| crystal | space group | functional | remark | top optical phonon [cm-1] |
|---|---|---|---|---|
| Pt2PdPbO6 | Cmmm, orthorhombic | MACE-MPA-0 (machine-learned potential) | without LO-TO splitting | 566 |
| NiTi4InSe8 | F-43m, cubic | PBEsol | without LO-TO splitting | 318 |
| CuRbF6 | R-3m, rhombohedral | PET-MAD-S 1.6 (machine-learned potential) | without LO-TO splitting | 671 |
| FeMo3Hf2 | R-3m, rhombohedral | SevenNet-l3i5 (machine-learned potential) | without LO-TO splitting | 261 |